Calculated properties

amorphous SiO2 with 4.1 OH per nm², band of the symmetric C-H stretch of CH3 bonded to O (the higher in wavenumber of 2 such; one mode per cell) at the reacting site after the step O-H* + O-Hf(OMe)3* → (O)2Hf(OMe)2* + MeOH (earlier: Hf(OMe)4 monomer binds at O-H and loses OMe as MeOH), 1.5 nm² cell by rev-vdW-DF2 (remark: such values missed their lab check in r2SCAN+rVV10; one small patch, and a learned potential made the glass; the product may have lower forms) -> harmonic vibrational wavenumber ν̃ 2917 1/cm
hydroxylated α-Al2O3(0001), with 15.3 bridging OH per nm², band of the Al-O stretch of OH bonded to two Al (3 modes per cell) at the reacting site after the step O-SiMe3* + Al2Me6 → O-Al2Me5* + SiMe4 (earlier: SiMe3(NMe2) binds at O-H and loses NMe2 as HNMe2), 1.4 nm² cell by r²SCAN+rVV10 (remark: such values missed their lab check in r2SCAN+rVV10; the product may have lower forms; less sure, as it couples to atoms that were held) -> ω_harm (intensity-weighted mean) 673 1/cm
β-Si3N4(0001) surface terminated with 6.0 NH2 and 6.0 NH per nm², loss peak (mostly the N-H stretch of hydrogen-bonded NH2 bonded to Si) in the infrared difference spectrum (after less before, reacting groups only, field normal to the surface, 20 cm-1 line width) of the step N-HfCl(NH2)2* + NH3 → N-Hf(NH2)3* + HCl (earlier: HfCl4 binds at N-H and loses Cl as HCl, then NH3 replaces the grafted group's Cl with NH2, releasing HCl (twice)), 1.5 nm² cell by r²SCAN+rVV10 (remark: such values missed their lab check in r2SCAN+rVV10; the product may have lower forms) -> harmonic vibrational wavenumber ν̃ 3281 1/cm
InGaZnO4 (space group P2/m), N on O's site next to a vacancy of In, Ga and Zn ordered in rows, charge +1, C1 symmetry, local vibrational mode: the highest of 3 found about its light atoms by r²SCAN (remark: its lab check passed, but had no case like this; the defect has a further local mode, which wasn't calculated) -> ω_harm 1008 1/cm, localised-mode wavenumber in the harmonic approximation for ¹⁵N rather than ¹⁴N on the defect's N site 988 1/cm
hydroxylated m-HfO2(-111) surface (OH coverage: 2.3 nm⁻² terminal, 2.3 nm⁻² bridging), gain peak (mostly the symmetric C-H stretch of CH2 bonded to two C) in the infrared difference spectrum (after less before, reacting groups only, field normal to the surface, 20 cm-1 line width) of the step O-H* + Ru(EtCp)(dmpd) → O-Ru(EtCp)* + Hdmpd (dmpd = 2,4-dimethylpentadienyl), 1.3 nm² cell by r²SCAN+rVV10 (remark: such values missed their lab check in r2SCAN+rVV10; the product may have lower forms) -> harmonic vibrational wavenumber ν̃ 2994 1/cm
(OH + H)/Si(100)-(2×1) with one pair on every dimer and all pairs oriented alike along the row, band of the antisymmetric Mo-O stretch of O bonded to Mo and Si (mixed with the Si-O stretch of O bonded to Mo and Si; one mode per cell) at the reacting site after the step O-H* + O-MoO2Cl* → (O)2MoO2* + HCl (earlier: MoO2Cl2 binds at O-H and loses Cl as HCl), 1.2 nm² cell by rev-vdW-DF2 (remark: the product may have lower forms) -> harmonic vibrational wavenumber ν̃ 607 1/cm
(SH + H)/Ge(100)-(2×1) with one pair on every dimer and all pairs oriented alike along the row, band of the antisymmetric C-H stretch of CH3 bonded to N (the higher in wavenumber of 2 such; 3 modes per cell) at the reacting site after the step S-H* + Hf(NMe2)4 → S-Hf(NMe2)3* + HNMe2, 1.3 nm² cell by PBEsol (remark: the product may have lower forms) -> ω_harm (intensity-weighted mean) 3013 1/cm
4H-SiC (space group P63mc), C on Si's site next to vanadium (V, which isn't a vacancy) on Si's site, 4H polytype, charge 0, C1 symmetry, local vibrational mode: the highest of 6, mostly of atoms other than the defect's C, in a phonon gap by PBEsol at r²SCAN's lattice (remark: its lab check passed, but had no case like this) -> harmonic wavenumber for a supercell of 96 lattice sites with single-k-point sampling 717 1/cm